Computed values

[PET-OMat-S (machine-learned potential)] tetrataenite (FeNi), -3% biaxial strain in the (001) plane (remark: without LO-TO splitting): highest Γ-point phonon frequency = 297 cm^-1
[PBE] Mg2STe (P3m1), -2% biaxial strain in the (0001) plane: calculated band gap = 1.47 eV
[PBEsol] Pb2SSe, sheet: calculated minimum vertical band gap = 1.244 eV
[PBE] CdZnSSe (Pmm2), +1.6% uniaxial strain along [001]: min. optical phonon freq. at Γ (imag. as negative) = 60.57 cm^-1
[PBE] tetragonal barium metatitanate, +1% biaxial strain in the (001) plane: elastic strain energy = 1.927 meV per atom, average in-plane normal stress (+ tensile, − compressive) = 2.319 GPa
[HSE06@PBE] CdHgSe₂Te₂Zn₂ (Cmm2, orthorhombic): calculated band gap = 0.91 eV
[revPBE] Ba₂MnNiO₆ (P4/mmm, tetragonal), +0.5% uniaxial strain along [110]: net magnetic moment μ = 0.40 μ_B/atom
[PBE] GaInO₆Sc₂ (R3, rhombohedral), -1% uniaxial strain along [0001] (remark: doubtful): directional harmonic mean hole mass ⟨1/m_h*⟩⁻¹ = 1.458 mₑ